Simulation summary

[HSE06-D3(BJ) on r2SCAN+rVV10 geometries] single Ne atom on a freestanding 1H-WSe2 monolayer with one Se vacancy in the top surface, in its well within the opening (remark: new bonds form within the sheet): calculated gap between the filled and empty levels at Γ (in a periodic sheet of 80 atoms) = 1.08 eV
[HSE06-D3(BJ) on r2SCAN+rVV10 geometries] one O atom on free-standing monolayer h-BN with a Stone–Wales defect, the relaxed defect's two sides differ, and one is called the upper, where it lands from above (remark: the atom heals the defect): calculated gap between the filled and empty levels at Γ (in a periodic sheet of 72 atoms) = 5.15 eV
[HSE06-D3(BJ) on r2SCAN+rVV10 geometries] single C atom on a freestanding 1H-WSe2 monolayer with one Se vacancy in the top surface, where it lands from below (remark: bonds of the sheet break open): calculated gap between the filled and empty levels at Γ (in a periodic sheet of 80 atoms) = 1.92 eV
[HSE06-D3(BJ) on r2SCAN+rVV10 geometries] one Se atom on free-standing monolayer h-BN with a Stone–Wales defect, the relaxed defect's two sides differ, and one is called the upper, at the transition state for passing through (remark: bonds of the sheet break open; new bonds form within the sheet; the atom heals the defect): calculated gap between the filled and empty levels at Γ (in a periodic sheet of 72 atoms) = 4.92 eV
[HSE06-D3(BJ) on r2SCAN+rVV10 geometries] single Si atom on a freestanding 1H-WS2 monolayer with one S vacancy in the top surface, at the transition state for passing through (remark: bonds of the sheet break open): calculated gap between the filled and empty levels at Γ (in a periodic sheet of 80 atoms) = 0.92 eV
[HSE06-D3(BJ) on r2SCAN+rVV10 geometries] one NH3 molecule on suspended single-layer hexagonal BN containing an 16-atom vacancy of four rings fused as in pyrene, with 10 edge atoms each passivated by a single H, the relaxed defect's two sides differ, and one is called the upper, at the transition state for passing through: calculated gap between the filled and empty levels at Γ (in a periodic sheet of 122 atoms) = 5.64 eV
[HSE06-D3(BJ) on r2SCAN+rVV10 geometries] one He atom on free-standing monolayer 1H-WSe2 with one Se vacancy in the upper face, in its physisorption well on the upper side: calculated gap between the filled and empty levels at Γ (in a periodic sheet of 80 atoms) = 1.74 eV
[HSE06-D3(BJ) on r2SCAN+rVV10 geometries] one S atom on free-standing monolayer 1H-WS2 with one S vacancy in the upper face, where it lands from below: calculated gap between the filled and empty levels at Γ (in a periodic sheet of 80 atoms) = 1.90 eV